First-principles data

amorphous bismuth lanthanum titanium oxide (Bi0.53La0.38Ti0.09O1.545); r²SCAN with HSE06's shift (remark: a learned potential made the glass); computed optical band gap Eg from the Tauc plot 3.40 eV; refractive index (633 nm) 2.212
amorphous Ta75Ti15Ba10 oxide; r²SCAN with HSE06's shift (remark: a learned potential made the glass); computed optical band gap Eg from the Tauc plot 4.48 eV; refractive index (633 nm) 2.098
amorphous scandium hafnium lanthanum aluminum oxide (Sc0.29Hf0.27La0.27Al0.17O1.635); r²SCAN with HSE06's shift (remark: a learned potential made the glass); computed optical band gap Eg from the Tauc plot 5.50 eV; refractive index (633 nm) 2.017
a-AlYSiBON (20 at.% Al, 11 at.% Y, 5.9 at.% Si, 5.5 at.% B, 39.1 at.% O and 18.4 at.% N); r²SCAN with HSE06's shift (remark: a learned potential made the glass); computed optical band gap Eg from the Tauc plot 4.63 eV; refractive index (633 nm) 1.878
a-Te-Se-Ge (26 at.% Se and 15 at.% Ge, balance Te); r²SCAN with HSE06's shift (remark: a learned potential made the glass; this method failed a lab check: Tauc gap, between like materials); computed optical band gap Eg from the Tauc plot 0.773 eV
a-AlSiCaON (19.5 at.% Al, 14 at.% Si, 5.5 at.% Ca, 57.3 at.% O and 3.7 at.% N); r²SCAN with HSE06's shift (remark: a learned potential made the glass); computed optical band gap Eg from the Tauc plot 5.86 eV; refractive index (633 nm) 1.648
amorphous zinc silicon tungsten oxide (Zn0.5Si0.3W0.2O1.7); r²SCAN with HSE06's shift (remark: a learned potential made the glass); computed optical band gap Eg from the Tauc plot 4.43 eV; refractive index (633 nm) 1.779
a-Se-Sb-Ge (18 at.% Sb and 15 at.% Ge, balance Se); r²SCAN with HSE06's shift (remark: a learned potential made the glass; this method failed a lab check: Tauc gap, between like materials); computed optical band gap Eg from the Tauc plot 1.62 eV